First-principles data

Task: estimate the PET-OMat-S (machine-learned potential) result for Ga2CaSr2Ge2(010) surface in Immm, no. 71 (d_slab = 9.2 Å).
Answer: surface energy 0.63 J/m2

Task: estimate the vdW-DF-cx result for La substituting for Sc (14-fold site) in Sc3CAs in Cmcm (5.56% La).
Answer: density of states within about 0.4 eV of the Fermi level 0.780 states/eV per atom

Q: What does DFT (LDA) give for HfZn2O4(010) surface in Pbam, no. 55 (d_slab = 14.4 Å)?
A: The calculated smallest direct gap is 2.725 eV.

Task: estimate the DFT (LDA) result for a sulfur substitutional on chlorine (SCl) in Sb4O5Cl2 in P2_1/c, no. 14 (substitution level 1/8) (remark: doubtful: it includes the strain energy of another functional's geometry).
Answer: substitution energy 2.13 eV

Task: estimate the DFT-PBEsol result for the (010) surface of Be2HgZnSe4 in Cm (7.7 Å film).
Answer: electron affinity 3.92 eV

Task: estimate the SevenNet-0 (machine-learned potential) result for Zn2MoTi2Zr in Cmmm, no. 65.
Answer: volume 16.7 Å³/atom

Q: What does r2SCAN+rVV10 give for InTi4CuSe8 in I-4m2, no. 119?
A: The density of states within about 0.4 eV of the Fermi level is 0.482 states/eV per atom, the spin polarisation near the Fermi level is 82.36 % and the largest spin moment on one atom is 0.830 μB.

Task: estimate the DFT-PBEsol result for Ti3Ta2C5(001) surface in Immm, no. 71 (d_slab = 7.7 Å).
Answer: surface energy 3.63 J/m2